r2SCAN+rVV10 gives Bi₃PS₃ in P2₁/m an E above hull of 71 meV per atom, a crystal binding energy relative to isolated atoms of 3.17 eV/atom, a ρ of 6.75 g/cc and a heat of formation with spin-orbit effects included of -0.138 eV/atom.
r2SCAN shifted to the HSE06 gap gives RbHPO3F in P21/c a long-wavelength refractive index of 1.47, an electronic dielectric constant of 2.16, an index of refraction at 589 nm of 1.48, a static electronic birefringence of 0.026, a Δn(589 nm) of 0.026 and a reciprocal dispersive power of 89.